Computed values

Q: What does r²SCAN give for V3PN [Cmcm]?
A: The incompressibility is 248 GPa.

Task: estimate the r²SCAN+rVV10 result for Hf4 Li1 Se8 [R$\bar{3}$m, No. 166].
Answer: incompressibility 40 GPa